r2SCAN+rVV10 gives a single adsorbed Cu atom on Cu(111) with S coadsorbed at 0.25 ML (remark: not checked against measurements; the added element's arrangement is assumed) a lowest hopping diffusion barrier of 0.497 eV.